1. monoclinic Al3 As2 In1 N2 (Cm): r²SCAN mean distance from the N site to its 4 nearest neighbours 2.110 Å